formula	space group	method	result	observed
FeKCl3	#62	r2SCAN+U	mean-field estimate of the ordering temperature 22 K; Curie–Weiss temperature 22 K; width of the magnon spectrum 4.8 meV	Curie-Weiss temperature = 10 K
SnCrSe4	#12	r2SCAN+rVV10	modulus of elasticity in shear 15.0 GPa; E 40.2 GPa; Poisson coefficient 0.34; ρ_calc 5.76 g/cm^3; bulk modulus 37.4 GPa; AU 3.8	-
Al2Zr2Y	#127	r²SCAN	stiffness coefficient c11 175 GPa; stiffness coefficient c12 47.4 GPa; stiffness coefficient c13 60.3 GPa; stiffness coefficient c33 135 GPa; stiffness coefficient c44 74.7 GPa; stiffness coefficient c66 64.9 GPa	-
In2Ca3Br8	#12	r2SCAN+rVV10	mean Bader atomic volume of calcium 13.7 Å^3; mean Bader atomic volume of indium 32.8 Å^3; mean Bader atomic volume of bromine 41.8 Å^3	-
SrB2S4	#148	r2SCAN shifted to the HSE06 gap	direct absorption onset at α = 1 μm⁻¹ 3.94 eV; computed absorption onset relative to the band gap 0.00 eV; direct absorption onset at α = 10 μm⁻¹ 4.07 eV; α_direct at λ = 589 nm 0.00 per μm; photovoltaic efficiency limit of a 0.5 μm film from direct optical transitions 0.1 %	-
C7H12ClNO6	#2	r2SCAN+rVV10	E_above_hull 110 meV/atom; energy of cohesion 4.57 eV per atom; ρ_calc 1.68 g/cm^3	-
RhRuMnHf	#216	r²SCAN	Drude plasma frequency 2.84 eV; Fermi velocity vF (rms) 2.98 ×10⁵ m/s; figure of merit ρ0λ 20.6 ×10⁻¹⁶ Ω m²	-
Rh10BP4	#166	r²SCAN	electric field gradient (EFG) Vzz at boron nuclei -0.48 ×10²¹ V/m²; asymmetry parameter of the electric field gradient at B 0.00; magnitude of CQ(B) 0.473 MHz; highest-frequency B NQR line 0.237 MHz	-
InMgCa2N	#123	r²SCAN	stiffness coefficient c11 100 GPa; stiffness coefficient c12 24.6 GPa; stiffness coefficient c13 42.5 GPa; stiffness coefficient c33 108 GPa; stiffness coefficient c44 57.5 GPa; stiffness coefficient c66 29.4 GPa	-
Bi3Ca7O2	#65	r2SCAN+rVV10	nearest-neighbour bond length d(Ca–O) 2.33 angstrom; nearest-neighbour bond length d(Ca–Bi) 3.30 angstrom	-
ZnDyCsTe3	#63	r2SCAN+rVV10	mean Bader atomic volume of cesium 38.9 Å^3; mean Bader atomic volume of dysprosium 17.5 Å^3; mean Bader atomic volume of zinc 16.4 Å^3; mean Bader atomic volume of tellurium 46.6 Å^3	-
Ga4Zn2Ti3	#12	r²SCAN	3d orbital population per Ti atom (occupied states) 3.1; titanium 3d band centre (filled states only, Fermi level at zero) -1.78 eV; 3d orbital population per Zn atom (occupied states) 9.9; zinc 3d band centre (filled states only, Fermi level at zero) -8.07 eV; 4s orbital population per Ga atom (occupied states) 1.1; gallium 4s band centre (filled states only, Fermi level at zero) -7.65 eV	-
BaH2TeO2F4	Pmn21	r²SCAN	modulus of elasticity in shear 16.3 GPa; E 42.8 GPa; Poisson coefficient 0.31; ρ_calc 4.56 g/cm^3; bulk modulus 38.4 GPa; AU 0.92	-
Tl2CN2	P-1	r2SCAN+rVV10	modulus of elasticity in shear 11.1 GPa; E 28.2 GPa; Poisson coefficient 0.27; ρ_calc 7.60 g/cm^3; bulk modulus 17.4 GPa; AU 2.2	-
Y2GaSn	P21/m	r²SCAN	mean imaginary part of the interband dielectric function from 800 to 2500 nm 18	-
C8H9F2N3O4	#4	r2SCAN+rVV10	me* 34.00 m₀	-